CaCrTi(PO4)3(10-14) (R3c) by r2SCAN+U -> surface energy 0.84 J m⁻²
Zn2BeTe3(132) (Imm2) by DFT-r2SCAN -> surface energy 0.34 J m⁻²
Th3P4-type La3Se4(211) by DFT-r2SCAN -> surface energy 0.62 J m⁻²
MgB12C2 (Imma), (101) surface by DFT-r2SCAN -> surface energy 2.60 J m⁻²
V2MoH(102) (I-4m2) by DFT-r2SCAN -> surface energy 2.58 J m⁻²
In4AsP3(101) (I-42m) by r2SCAN+rVV10 -> surface energy 1.00 J m⁻²
MoZn2 (P63/mmc), (10-13) surface by DFT-r2SCAN -> surface energy 2.00 J m⁻²
YMnCo4(10-12) (P63mc) by DFT-r2SCAN -> surface energy 1.94 J m⁻²